Simulation summary

r²SCAN gives SrPd4Si4 (space group P4_2/nmc) a formation energy of -0.62 eV per atom.
r²SCAN predicts that BaY(PO4)2 (space group C2/m) has a formation energy of -2.91 eV per atom.
r2SCAN+rVV10 gives BaZrAs2 (space group R-3m) a formation energy of -1.34 eV per atom.
r²SCAN predicts that Zr3C2As (space group P6_3/mmc) has a formation energy of -1.11 eV per atom.